{"formula": "hexagonal Os", "sg": "P63/mmc", "case": "vacancy-trapped fluorine, exposed to F2 gas at 1 bar, equilibrium vacancy population, compound formation suppressed", "xc": "r²SCAN", "remark": "not checked against measurements", "log10 of the solubility in F atoms per host atom (100 °C)": -44.0, "log10 of the solubility in F atoms per host atom (400 °C)": -26.1, "log10 of the solubility in F atoms per host atom (800 °C)": -17.8}
{"formula": "hexagonal Zr", "sg": "P63/mmc", "case": "vacancy-trapped fluorine, exposed to F2 gas at 1 bar, equilibrium vacancy population, compound formation suppressed", "xc": "RPBE on rescaled r²SCAN geometries", "remark": "not checked against measurements; beyond the dilute limit, so only a formal value", "log10 of the solubility in F atoms per host atom (100 °C)": 21.4, "log10 of the solubility in F atoms per host atom (400 °C)": 10.4, "log10 of the solubility in F atoms per host atom (800 °C)": 5.4}